CCSD(T)//ωB97X-D3(BJ) predicts that the gas-phase ion-pair formation e⁻ + CF3CF=CHF → CHF=CF⁻ + CF3⁺ + e⁻ (parent molecule: (Z)-1,2,3,3,3-pentafluoropropene) (remark: not checked against measurements) has a thermochemical threshold energy at 0 K of 11.72 eV.
CCSD(T)//PBE0-D3(BJ) gives the gas-phase reaction BiH2(NHMe) → BiH2 + NHMe (remark: not checked against measurements) a bond dissociation enthalpy at 298 K of 190.9 kJ/mol.
r2SCAN+rVV10 gives Sc-substituted wurtzite AlN (41.7% cation-site substitution) ((0001) film at +3% biaxial strain, one quasi-random Al28Sc20N48 cell) an effective coordination number of Al of 3.9, a mean bond length of Al of 1.929 Å, an effective coordination number of Sc of 4.3, a mean bond length of Sc of 2.115 Å, an effective coordination number of N of 3.9 and a mean bond length of N of 1.987 Å.
transition-state theory on rev-vdW-DF2//r2SCAN+rVV10 (no better than guessing on published processes) predicts that the initial uptake of MoCl5 after the inhibitor (dimethylamino)trimethylsilane (100 Pa; a full layer wherever it stays) on clean Pt(111) vs. amorphous SiO₂ with 4.1 OH/nm² (precursor at 10 Pa) (remark: this method missed its lab check on sticking probabilities; first steps on ideal surfaces, not a film's selectivity; one patch of a glass that a learned potential made; the limits are for a further step that takes 1 s or no time; the slab has a lower form; this approach missed its lab check on selectivity; uptake on Pt(111) is rough) has a lower limit of log10 of the uptake rate on Pt(111) over that on SiO2 (250 °C) of 13.8 and a upper limit of log10 of the uptake rate on Pt(111) over that on SiO2 (250 °C) of 17.3.
HSE06 on r2SCAN geometries predicts that 3C-SiC (F-43m) with Te on 3.7% of the Si sites (1.8×10²¹ cm⁻³) (periodic array of neutral dopants, at the undoped r2SCAN lattice, site symmetry -43m, no spin-orbit coupling) (remark: not checked against measurements; another form is close in energy, and other methods may prefer it) has a number of free electrons per dopant of 2.
r2SCAN+rVV10 predicts that one Ar atom in borophosphosilicate glass with a 3:2:14 molar ratio of boron to phosphorus to silicon (model composition Si₂₈B₆P₄O₇₅) (at one cell's lowest site, centred 2.93 Å from the nearest atom of the undisturbed glass, closest contact Ar to O 3.09 Å) (remark: not checked against measurements; the glass is a bond-switching model) has a solution energy (from the free gas, negative if bound) of -0.18 eV and a zero-point correction to the solution energy of 0.01 eV.
transition-state theory on r2SCAN+rVV10 predicts that the reaction HfCp2Me2 → Hf(C5H5)2Me* + Me* (HfCp2Me2 = bis(cyclopentadienyl)dimethylhafnium) at a full inhibitor layer of trimethoxy(propyl)silane (bound by Si(nPr)(OMe)3 → SiC5H13O2* + CH2O* + ½ H2; 2.0 per nm²), less one molecule per cell, on bare W(110) (1.48 nm² cell, gas at 10 Pa) (remark: not checked against measurements; from a constrained structure, not a true saddle; the reference layer relaxed to a lower form; the true top may be higher; with estimated vibrations) has a Arrhenius activation energy of the reaction from the adsorbed state (250 °C) of 1.57 eV, a log10 of the prefactor of the reaction from the adsorbed state in s⁻¹ (250 °C) of 13.1, a log10 of the rate constant of the reaction from the adsorbed state in s⁻¹ (250 °C) of -2.0, a log10 of the reverse rate constant in s⁻¹ (250 °C) of 4.5 and a log10 of the forward rate per site in s⁻¹, ignoring the reverse reaction (250 °C) of -2.0.
LAK on r2SCAN geometries gives an O atom (neighbours Zn at 1.85 Å (which has 4 O), In at 2.09 Å (5 O), In at 2.19 Å (4 O), Zn at 2.42 Å (4 O); 2.55 Å from the defect) at an O vacancy holding one H (charge +1; as H on metal; the missing O was bonded to 2 In and 1 Zn; nearest metals In at 1.9 Å, In at 2.2 Å, Zn at 3.0 Å, Ga at 3.2 Å and In at 3.7 Å) in non-crystalline In–Ga–Zn oxide with [In]:[Ga]:[Zn] = 3:1:1 (remark: such values missed their lab check; a learned potential made the glass; includes a lasting rearrangement of the glass) a quadrupole coupling C_Q of ¹⁷O of 3.75 MHz and a field-gradient asymmetry η of 0.82.
rev-vdW-DF2//PBE0-D3(BJ) predicts that the gas-phase reaction CH2CCHC(CH2)OH → CH2CCHCCH + H2O (remark: not checked against measurements) has a reaction enthalpy at 298 K of 142.1 kJ/mol.
r²SCAN gives lanthanum on the niobium sublattice at the γus configuration for (110) slip by 1/2[11̄1] in Nb (space group Im3̄m) a Bader charge of La (on the site nearest the fault plane) of 0.33 e, a distance from La to its nearest atom (on the site nearest the fault plane) of 2.901 Å, a Bader charge of La (far from the fault) of 0.16 e, a distance from La to its nearest atom (far from the fault) of 2.95 Å and a relaxation volume (far from the fault) of 8.6 Å³.
r²SCAN predicts that one Cl atom captured by the Ir monovacancy in IrAl (space group Pm3̄m) (Cl next to 8 Al and 1 Ir, including the vacancy's formation, Cl taken from Cl2 gas, removed Ir referred to the pure element) (remark: not checked against measurements; the real crystal is probably full of vacancies, unlike this ideal one) has a solution energy (without zero-point energy) of 4.57 eV and a solution energy (with zero-point energy) of 4.59 eV.
r2SCAN ΔSCF on r2SCAN+rVV10 geometries predicts that a C atom (in a molecule with no bond to the surface; bonded to 2 F and C; one of 2 alike) of intact adsorbed hexafluorobutadiene on a-SiO₂ (4.1 OH/nm²) (coverage 0.69 per nm²) (remark: its lab check passed, but had no case like this; one small patch, and a learned potential made the glass; the surface is metastable, as it has a lower form) has a core-level C 1s binding energy (from the vacuum level of the adsorbate-free surface, calibrated to one measured line) of 295.46 eV.